Crystal, Symmetry, Case, Method, ħω_p (Drude) [eV]
Nd3ZnO, Cmcm, -, "r2SCAN, from the optical spectrum", 2.75
MgSn₂Sb₂, "Cmc2₁, No. 36", -, "r2SCAN+rVV10, from the optical spectrum", 2.89
NdPtGa₃, "I4̄m2, No. 119", -, "r2SCAN, from the optical spectrum", 5.12
BaPdGa, "Pnma, No. 62", -, "r2SCAN, from the optical spectrum", 3.06
L10 MnIr, -, -, "r2SCAN, from the optical spectrum", 5.15
L21 Co₂ZrAl, -, -, "r2SCAN, from the optical spectrum", 3.92
Y4GaTe3, P2/c, -, "r2SCAN+rVV10, from the optical spectrum", 2.99
MgAl₇, "Fm3̄m, No. 225", "wavelength: 555, thickness: 10", "r2SCAN, from the optical spectrum", 10.07